C54 TiGe₂ (Fddd) was studied in anisotropic Eliashberg theory in r²SCAN, where its superconducting temperature by anisotropic Eliashberg theory in r2SCAN equals 0.0 K.

Within QSGW, monoclinic PdAsP (C2) is found to have a theoretical band gap of 0.83 eV. As measured, PdAsP (phase not stated) has a band gap of 0.45 eV (ceramic, thermal gap, from data above 550 K, resistivity vs temperature).

Within Boltzmann equation in PET-MAD, on a structure that the potential relaxed and DFT didn't, KRhO2 (R-3m) (temperature: 300, grain: 20) is found to have a share of the lattice thermal conductivity that is tunnelling between modes at 300 K by the Boltzmann equation in a learned potential of 0.0 %, a share of the heat-carrying phonons' scattering that is by four-phonon collisions at 300 K by the Boltzmann equation in a learned potential of 18 %, a free path beyond which half of the heat is carried at 300 K by the Boltzmann equation in a learned potential of 64.5 nm and a mean lattice thermal conductivity in grains of 20 nm at 300 K by the Boltzmann equation in a learned potential of 11.12 W/(m K).

Within a calculation of effective masses (r²SCAN on HSE06+D3's structure, without spin-orbit coupling), beta-SnS (Cmcm) is found to have a mean hole mass of 0.09 mₑ, a density-of-states mass of the electrons of 0.34 mₑ, an electron mass in the lightest direction of 0.08 mₑ, an electron mass in the heaviest direction of 0.77 mₑ, an electrons' distance to the next band at their edge of 3.39 eV and a density-of-states mass of the holes of 0.21 mₑ. As measured, SnS (orthorhombic, Pnma) has a hole mass of 0.95 m_e (density-of-states) and an electron mass of 0.45 m_e (density-of-states).

Within r²SCAN, from the optical spectrum, tetragonal CaBiI (I4/mmm) is found to have a plasma energy of the free electrons of 4.44 eV.

Within r²SCAN+rVV10, cubic La₄Bi₃ (I4̄3d) is found to have a volume of 34.2 Å³ per atom.

rhombohedral TlCoO₂ (R3̄m) was studied in HSE06 with spin-orbit coupling, where its band gap by HSE06 with spin-orbit coupling equals 0.12 eV and its inversion energy by HSE06 (negative if inverted) equals 0.35 eV.

Within hybrid DFT (HSE06), TlMgCl3 (P63/mmc) is found to have a theoretical least direct gap of 5.53 eV and a theoretical band gap with spin-orbit coupling of 5.17 eV.